[r2SCAN+rVV10] bare monoclinic-phase ZrO2 (-111) substrate, surface Zr atom (bonded to 6 O, and to N of the adsorbate; 0.8 Å below the adsorbate-free surface's top heavy atom; one of 2 alike) beside intact adsorbed Zr(NMe2)4, adsorbed at a surface density of 0.75 × 10¹⁴ per cm² (remark: at best metastable, as a reacted form is lower): shortest Zr–O bond length = 2.07 Å, maximum bond distance r_max(Zr–O) = 2.38 Å, Zr–N bond length to the adsorbate = 2.31 Å